First-principles data

r2SCAN meta-GGA gives Co2WTi3 (P4/mmm, #123) a magnitude of the Co spin magnetic moment with spin-orbit coupling of 1.35 μB and a total spin mag. moment incl. SO coupling of 1.36 μB per formula unit.
r2SCAN+U+rVV10 shifted to the HSE06 gap predicts that Fe2Sr3O5Br2 (I4/mmm, #139) has a lowest photon energy with direct absorption coefficient α_dir ≥ 1 μm⁻¹ of 3.87 eV, a calculated offset of the absorption onset above the band gap of 0.20 eV, a lowest photon energy with direct absorption coefficient α_dir ≥ 10 μm⁻¹ of 4.02 eV, an α_dir(589 nm) of 0.00 per μm and a maximum theoretical PV efficiency for a 0.5-micrometer-thick absorber (direct absorption only) of 0.2 %.
r2SCAN+rVV10 gives Ca6SbSe4 (Cmcm, #63) a volume magnetization μ0M of 0.038 T and a spin polarisation at the Fermi level of 20 %.
r2SCAN+U gives LiV3O13P3 (P21/m, #11) a volume magnetization μ0M of 0.24 T.